Simulation summary

| Compound | System | Method | Remark | Change in the mean binding-energy difference O 1s less In 3d (relative to crystalline In2O3) [eV] | Change in the mean binding-energy difference O 1s less Ga 2p (relative to crystalline β-Ga2O3) [eV] | Change in the mean binding-energy difference O 1s less Zn 2p (relative to crystalline ZnO) [eV] |
|---|---|---|---|---|---|---|
| amorphous In-Ga-Zn oxide (In:Ga:Zn = 1:3:2) | defect-free, quenched sample 7 | r2SCAN ΔSCF | such values missed their lab check; a learned potential made the glass | 0.24 | -0.15 | -0.17 |
| low-density a-InGaZnO₄ model with ρ = 5.24 g·cm⁻³ | defect-free, quenched sample 7 | r2SCAN ΔSCF | such values missed their lab check; a learned potential made the glass | 0.29 | -0.14 | -0.12 |
| amorphous mixed oxide of indium, gallium and zinc in the atomic proportions 4:2:3 | defect-free, quenched sample 2 | r2SCAN ΔSCF | such values missed their lab check; a learned potential made the glass | 0.09 | -0.37 | -0.36 |
| amorphous mixed oxide of indium, gallium and zinc in the atomic proportions 4:1:1 | defect-free, quenched sample 2 | HSE06 ΔSCF on r2SCAN geometries | such values missed their lab check; a learned potential made the glass | 0.12 | -0.31 | -0.44 |